Computed values

GeSi3 (space group P-4m2), iridium dopant on a silicon site, an ordered alloy, on the 1c site with 4 Si neighbours at a mean 2.36 Å
functional: r²SCAN with HSE06 band edges
remark: a charge may not be stable; this method missed its lab check
minimum stable charge state: -1 e

α-Al2O3 (space group R-3c), interstitial Ag
functional: DD-RSH-CAM
remark: a lower state may be missing; the carriers may be the host's own; a further charge may be stable; this method missed its lab check
minimum stable charge state: -1 e